sapphire (Al₂O₃), calcium-for-aluminum substitution adjacent to a germanium-for-aluminum substitution (Ca_Al–Ge_Al), charge +2, spin 1, about C1 symmetry, nucleus: O with 4 Al at 1.87 to 2.19 Å and 1 O at 2.14 Å, with the most spin by HSE06 → net p spin on the atom (in its PAW sphere) 0.450 electrons
Be-doped m-HfO₂ (P21/c), 3.12 cat% Be, with 1.56% compensating O vacancies, lattice-matched to the polar phase's (001) plane under +2% biaxial strain, own minimum-energy orientation, cation disorder from a single Hf₃₁BeO₆₃ SQS by r2SCAN+rVV10 (remark: not checked against measurements) → energy relative to the polar Pca21 film -80.4 meV per formula unit
ring-opening reaction between aqueous H₂F₃⁻ and the strained-SiO₂ model compound Si(OH)₂O(SiH₂O) via Si–O scission at Si(OH)₂-O, 3 added explicit waters, c(etchant) = 1 mol/L, along the associative path by PBE0-D3(BJ)/SMD//B3LYP-D4 (remark: this method missed its lab check) → Gibbs energy of the reactant complex relative to the separated reactants (25 °C) 0.3 kJ/mol, Gibbs energy of the first transition state relative to the separated reactants (Si-F forms, 25 °C) 24.8 kJ/mol, Gibbs energy of the intermediate relative to the separated reactants (adduct, 25 °C) -26.6 kJ/mol, Gibbs energy of the product complex relative to the separated reactants (25 °C) -109.0 kJ/mol
bare Si0.5Ge0.5(100), with buckled dimers (p(2×2)), As atom (bonded to 3 H, and to Si of the surface) of intact adsorbed AsH3, coverage 0.82 per nm² by HSE06 ΔSCF on r2SCAN+rVV10 geometries (remark: not checked against measurements; one random arrangement of the alloy; at best metastable, as a reacted form is lower) → core-level As 3d5/2 binding-energy shift (relative to As bonded to 3 H in gaseous AsH3) -0.44 eV
α-cristobalite SiO₂(101) with a single-silanol density of 4.9 nm⁻², band of the O-H stretch of OH bonded to Hf (the 3rd highest in wavenumber of 3 such; one mode per cell) at the reacting site before the step Hf-O-H* + Ti(OMe)4 → Hf-O-Ti(OMe)3* + MeOH (earlier: HfCl4 binds at O-H and loses Cl as HCl, then H2O replaces the grafted group's Cl with OH, releasing HCl (three times)), lateral cell size 1.6 nm² by r2SCAN+rVV10 (remark: not checked against measurements) → infrared intensity (per cell, field normal to the surface) 20 km/mol
B4 ZnO, copper-for-zinc substitution adjacent to a zinc-site vacancy (Cu_Zn–V_Zn), spin-polarized, total moment 2 μB at charge state -1 and 1 μB at charge state -2, not the lowest-energy structure but a metastable one at charge state -1 by DD-r2SCAN (remark: such values missed their lab check) → relaxation energy (charge -1, from the geometry of charge -2) 0.66 eV, Huang Rhys factor (charge -1, from the geometry of charge -2) 23, effective phonon energy (charge -1, along the -1/-2 configuration coordinate) 23 meV, relaxation energy (charge -2, from the geometry of charge -1) 0.84 eV, Huang Rhys factor (charge -2, from the geometry of charge -1) 26, effective phonon energy (charge -2, along the -1/-2 configuration coordinate) 27 meV
bare Si(001)-2×1, band of the As-H stretch of AsH2 bonded to Si (the lower in wavenumber of 2 such; one mode per cell) at the reacting site after the step AsH3(g) → AsH2* + H* (at the two atoms of one dimer (bare Si and bare C)), lateral cell size 2.4 nm² by PBEsol (remark: not checked against measurements; the product may have lower forms) → infrared intensity (per cell, field normal to the surface) 2.9 km/mol
reaction Rh(CH2CHCHCH2)(Cp)* → Rh(cyclo[CCHCHCHCH])(CH2CHCHCH2)* + H* on Rh(111) precovered with 10.2 O per nm², simulation cell of 1.57 nm² in the surface plane by harmonic transition-state theory on optB88-vdW//rev-vdW-DF2 (remark: the same calculation in rev-vdW-DF2 missed its lab check on clean surfaces' barriers; an adsorbate's ring lies on the surface, and has nearly left its metal; only an estimate, as no saddle converged; may be too fast, as any rise to the separated fragments isn't counted) → log10 of the forward rate constant in s⁻¹ (200 °C) 5.6, log10 of the forward rate constant in s⁻¹ (300 °C) 7.0, log10 of the forward rate constant in s⁻¹ (400 °C) 8.0
anatase TiO₂(001) surface hydroxylated with 4.7 singly coordinated (terminal) OH per nm², reaction OH* + N2H4 → NHNH2* + H2O (surface group's replacement), 1.28 nm² slab cell by ωB97M-V//r2SCAN+rVV10 (remark: not checked against measurements; a barrierless path may exist) → activation barrier (from the adsorbed state) 0.84 eV, transition-state energy (relative to the separated reactants) -0.18 eV, reverse barrier (from the adsorbed products) 0.16 eV, overall barrier (largest rise from any state to a later one, desorption included) 1.35 eV
a shorted capacitor of polar (Pca21) HfO2 (001) between Ti-ended TiN(111) electrodes, 8 cation planes thick, rock-salt TiN strained to fit the film, abrupt single-domain model, polarization counted from cubic fluorite, with 1/2 O removed and 1/2 N added for each outermost cation at its top interface, polarized away from the top interface, at the interface that the polarization points away from by r2SCAN+rVV10 (remark: not checked against measurements) → areal density of contacts from the film's Hf to the electrode's Ti 22.9 per nm², shortest length of contacts from the film's Hf to the electrode's Ti 2.92 Å, mean length of contacts from the film's Hf to the electrode's Ti 3.33 Å
H_O in an amorphous-Ta₂O₅ stack between TiN(001) electrodes carrying 5.2×10¹⁴ additional O per cm², 2.3 angstrom from the electrode's outer atomic plane at interface no. 1, bonding partners 1 Ta and 1 Ti, 8.6×10¹³ per square centimetre by LAK (remark: one site in one model; the defect moves or rebonds away from this site; includes a wider rearrangement of the stack; not checked against measurements) → formation energy at the electrode's Fermi level (against H2 molecules and O2 molecules) 4.33 eV
amorphous Ga-Zn oxide (Ga:Zn = 1:5), O atom (neighbours Ga at 1.78 Å (which has 4 O), Ga at 1.79 Å (4 O); 3.28 Å from the defect) at an O vacancy holding one H (charge -1; as H on metal; the missing O was bonded to 2 Ga and 1 Zn; nearest metals Ga at 1.6 Å, Zn at 2.0 Å, Ga at 2.9 Å, Zn at 3.0 Å and Zn at 3.3 Å) by r2SCAN ΔSCF (remark: not checked against measurements; a learned potential made the glass; metals trap two of the electrons, and in HSE06 such forms are almost never as stable as charge +1; without the cell's charged background, about 0.2 eV higher per unit of positive charge) → core-level O 1s binding-energy shift (relative to its element's mean in the defect-free film) -0.25 eV